In4GaAs5 (I-4)
functional: PBE0
calculated band gap Eg: 1.1 eV
experimental value: Ga0.2In0.8As (alloy, F-43m): band gap 0.51 eV (film, 300 K, direct; epitaxial single crystal on (100) GaAs, n = 1e17-1e18 cm-3, electroreflectance)

MgHgTe2 (I-42d), under 2 GPa
functional: DFT-r2SCAN
V/N: 33 Å3/atom